Simulation summary

When BaPt2Sb2 (P4/nmm) is calculated with r2SCAN, the N(E$_F$) including spin-orbit coupling is 0.55 per eV per atom.
When Sr3UPu2P6 (C2/m) is calculated with r2SCAN+rVV10, the N(E$_F$) including spin-orbit coupling is 0.74 per eV per atom.
When Sr4Cu3Au (Pmm2) is calculated with r2SCAN, the N(E$_F$) including spin-orbit coupling is 0.57 per eV per atom.
When SbSc$_4$SnTe$_2$ (P2/m) is calculated with r2SCAN+rVV10, the N(E$_F$) including spin-orbit coupling is 0.30 per eV per atom.
When CrSe$_4$Tl$_2$U (P2/m) is calculated with r2SCAN+rVV10, the N(E$_F$) including spin-orbit coupling is 0.36 per eV per atom.
We ran r2SCAN+rVV10 on KCuTiTeSe2 (Cmcm) and found that its N(E$_F$) including spin-orbit coupling is 0.13 per eV per atom.
When PtRhSb$_2$ (P$\bar{3}$m1) is calculated with r2SCAN, the N(E$_F$) including spin-orbit coupling is 0.45 per eV per atom.
We ran r2SCAN on Ca3Pd8Pt (R-3m) and found that its N(E$_F$) including spin-orbit coupling is 0.67 per eV per atom.
When Sc3HfAl8 (R3m) is calculated with r2SCAN, the N(E$_F$) including spin-orbit coupling is 0.39 per eV per atom and the cohesive energy including spin-orbit coupling is 4.42 eV atom⁻¹.
When La6SbP3S2 (C2/m) is calculated with r2SCAN+rVV10, the N(E$_F$) including spin-orbit coupling is 0.32 per eV per atom.
We ran r2SCAN on Pb$_5$Rh$_4$ (Fmmm) and found that its N(E$_F$) including spin-orbit coupling is 0.41 per eV per atom.
When Pt$_4$Si$_4$Y$_3$ (Immm) is calculated with r2SCAN, the N(E$_F$) including spin-orbit coupling is 0.31 per eV per atom and the cohesive energy including spin-orbit coupling is 5.83 eV atom⁻¹.
When HfScSi$_4$ (Amm2) is calculated with r2SCAN, the N(E$_F$) including spin-orbit coupling is 0.25 per eV per atom and the cohesive energy including spin-orbit coupling is 5.32 eV atom⁻¹.
We ran r2SCAN on Ag$_2$Au$_3$Cu$_2$ (Cmmm) and found that its N(E$_F$) including spin-orbit coupling is 0.28 per eV per atom.
We ran r2SCAN+rVV10 on Cs$_2$MgTe$_6$U$_2$ (C2/m) and found that its N(E$_F$) including spin-orbit coupling is 0.21 per eV per atom.
When Ca$_3$Ir$_8$La (P3m1) is calculated with r2SCAN, the N(E$_F$) including spin-orbit coupling is 0.73 per eV per atom and the cohesive energy including spin-orbit coupling is 5.70 eV atom⁻¹.
We ran r2SCAN on AsLa$_5$Sn$_3$ (P6$_3$/mcm) and found that its N(E$_F$) including spin-orbit coupling is 0.13 per eV per atom.
When Hf4ZnInN2 (P-6m2) is calculated with r2SCAN, the N(E$_F$) including spin-orbit coupling is 0.32 per eV per atom.
When Al$_4$AuBa$_2$Ge$_3$ (P$\bar{4}$m2) is calculated with r2SCAN, the N(E$_F$) including spin-orbit coupling is 0.24 per eV per atom.
When Li$_6$Pb$_5$Sr$_3$ (Immm) is calculated with r2SCAN, the N(E$_F$) including spin-orbit coupling is 0.23 per eV per atom.
When Br$_2$HPa (P6$_3$/mmc) is calculated with r2SCAN+rVV10, the N(E$_F$) including spin-orbit coupling is 0.05 per eV per atom.
When Pt2AuB (R-3m) is calculated with r2SCAN, the N(E$_F$) including spin-orbit coupling is 0.22 per eV per atom.
When GeOsZr (P$\bar{6}$2m) is calculated with r2SCAN, the N(E$_F$) including spin-orbit coupling is 0.46 per eV per atom.
We ran r2SCAN on GaHf$_3$Pd$_{12}$ (P4/mmm) and found that its N(E$_F$) including spin-orbit coupling is 0.13 per eV per atom.
When InMg$_5$Sn$_4$ (P4/mmm) is calculated with r2SCAN, the N(E$_F$) including spin-orbit coupling is 0.42 per eV per atom.
When mercuric oxide (HgO) (I4/mmm) is calculated with r2SCAN, the N(E$_F$) including spin-orbit coupling is 0.23 per eV per atom.
We ran r2SCAN+rVV10 on Bi$_4$TiZr (I422) and found that its N(E$_F$) including spin-orbit coupling is 0.49 per eV per atom.
When PTe$_3$Zr$_3$ (P2$_1$/m) is calculated with r2SCAN+rVV10, the N(E$_F$) including spin-orbit coupling is 0.43 per eV per atom.
We ran r2SCAN on As$_2$AuBi (C2/m) and found that its N(E$_F$) including spin-orbit coupling is 0.25 per eV per atom.
We ran r2SCAN on Zn2Sn (Cmcm) and found that its N(E$_F$) including spin-orbit coupling is 0.31 per eV per atom.
When Rb2YbCuCl6 (Fm-3m) is calculated with r2SCAN+rVV10, the N(E$_F$) including spin-orbit coupling is 0.55 per eV per atom.
When Ir$_2$PdZn$_4$ (I4/mmm) is calculated with r2SCAN, the N(E$_F$) including spin-orbit coupling is 0.20 per eV per atom.